compound	symmetry	case	method	remark	result
ordered AlSb0.75As0.25	No. 215	Fe atom occupying an Al lattice site, alloy with ordered site occupancies	r2SCAN+rVV10	-	no. of unpaired electrons for defect charge 0 5; no. of unpaired electrons for defect charge -1 4; μ_Fe in the PAW sphere at defect charge state q = 0 3.55 μB; μ_Fe in the PAW sphere at defect charge state q = -1 3.29 μB
Si2CN4	Aea2	Cr on C's site	r2SCAN	-	no. of unpaired electrons for defect charge +2 0.0; no. of unpaired electrons for defect charge +1 1; no. of unpaired electrons for defect charge 0 2; no. of unpaired electrons for defect charge -2 2; no. of unpaired electrons for defect charge -3 1; μ_Cr in the PAW sphere at defect charge state q = +1 1.12 μB
2H-MoTe2	P63/mmc	interstitial Al	r2SCAN+rVV10	the spin is unsure; a lower state may be missing	no. of unpaired electrons for defect charge -1 0.0
orthorhombic Sb2Se3	-	W interstitial defect	r2SCAN+rVV10	the spin is unsure; a lower state may be missing; the guest may have taken a host atom's site	no. of unpaired electrons for defect charge +2 2; μ_W in the PAW sphere at defect charge state q = +2 1.51 μB
Al2MgO4 spinel	-	W interstitial defect	r2SCAN	the spin is unsure; a lower state may be missing	no. of unpaired electrons for defect charge +4 2; no. of unpaired electrons for defect charge +3 3; no. of unpaired electrons for defect charge +2 2; no. of unpaired electrons for defect charge +1 1; no. of unpaired electrons for defect charge 0 0.0; no. of unpaired electrons for defect charge -1 1
ordered In0.125Al0.875N	No. 8	Re atom occupying an In lattice site, alloy with ordered site occupancies	r2SCAN	the spin is unsure	no. of unpaired electrons for defect charge +4 0.0; no. of unpaired electrons for defect charge +3 1; no. of unpaired electrons for defect charge +2 2; no. of unpaired electrons for defect charge +1 1; no. of unpaired electrons for defect charge 0 0.0; μ_Re in the PAW sphere at defect charge state q = +3 0.74 μB
galena (PbS)	-	Re atom occupying a Pb lattice site	r2SCAN+rVV10	the spin is unsure	no. of unpaired electrons for defect charge +2 3; μ_Re in the PAW sphere at defect charge state q = +2 2.25 μB
rhombohedral AlLaO3	No. 167	Ru interstitial defect	r2SCAN	the spin is unsure; a lower state may be missing	no. of unpaired electrons for defect charge +6 2; no. of unpaired electrons for defect charge +5 1; no. of unpaired electrons for defect charge +4 0.0; no. of unpaired electrons for defect charge +3 3; no. of unpaired electrons for defect charge +2 2; no. of unpaired electrons for defect charge +1 1
ordered PbZr0.5Ti0.5O3	No. 160	Be atom occupying a Ti lattice site	r2SCAN	-	no. of unpaired electrons for defect charge -1 1; no. of unpaired electrons for defect charge -2 0.0
ordered In0.25Al0.75As	No. 215	C atom occupying an Al lattice site, alloy with ordered site occupancies	r2SCAN	-	no. of unpaired electrons for defect charge +1 0.0; no. of unpaired electrons for defect charge 0 1; no. of unpaired electrons for defect charge -1 0.0; no. of unpaired electrons for defect charge -2 1; μ_C in the PAW sphere at defect charge state q = 0 0.14 μB; μ_C in the PAW sphere at defect charge state q = -2 0.35 μB
rhombohedral NbLiO3	No. 161	Pd atom occupying a Li lattice site	r2SCAN	the spin is unsure	no. of unpaired electrons for defect charge +3 0.0; no. of unpaired electrons for defect charge +1 2; no. of unpaired electrons for defect charge -1 0.0; μ_Pd in the PAW sphere at defect charge state q = +1 1.30 μB
Al2SbAs	P-4m2	interstitial Ni, an ordered alloy	r2SCAN+rVV10	a lower state may be missing	no. of unpaired electrons for defect charge +2 2; no. of unpaired electrons for defect charge +1 1; no. of unpaired electrons for defect charge 0 0.0; μ_Ni in the PAW sphere at defect charge state q = +2 1.10 μB; μ_Ni in the PAW sphere at defect charge state q = +1 0.42 μB